Simulation summary

monoclinic K4NiPdTe4 [C2/m] by r²SCAN → electron band mass 0.42 m_0
monoclinic K2ScSbTe4 [P2/m] by GGA-PBEsol → electron band mass 0.20 m_0
monoclinic Ba2SrIn2P4 [C2/m] by r²SCAN → electron band mass 0.32 m_0
FeWO4Cl [P4/nmm], sheet, 2 layers by r²SCAN (remark: not the ground state) → electron band mass 1.31 m_0
monoclinic ZrPt2Se5Te [Cm], two-dimensional crystal, 1 ML by optB88-vdW → electron band mass 0.50 m_0
monoclinic Mg5STe2Se2 [Cm] by r²SCAN → electron band mass 0.23 m_0
monoclinic BiSbSeTe2 [Cm], two-dimensional crystal, 1 ML by r²SCAN+D3(BJ) → electron band mass 0.11 m_0
orthorhombic PbO [Pnma] by vdW-DF (remark: doubtful) → electron band mass 0.32 m_0
Al2CO [I-42d] by GAM → electron band mass 0.40 m_0
Cs2Ni3Te4 [Fmmm] by WC (remark: doubtful: the gap is so narrow that the bands may be inverted) → electron band mass 0.83 m_0
orthorhombic Ba2PN3 [Cmcm] by GGA-PBEsol → electron band mass 0.54 m_0
monoclinic CsCuTiSe3 [P21/m] by r²SCAN (remark: doubtful: the gap is so narrow that the bands may be inverted) → electron band mass 1.07 m_0
monoclinic Mg2Zn4Se4TeS [Cm] by WC → electron band mass 0.13 m_0
rhombohedral Cs4MgP2 [R-3m] by r²SCAN → electron band mass 0.28 m_0
monoclinic B3PAsSb [Cm] by MS1 → electron band mass 0.30 m_0
Rb8SeSTe2 [P2/m] by r²SCAN → electron band mass 0.33 m_0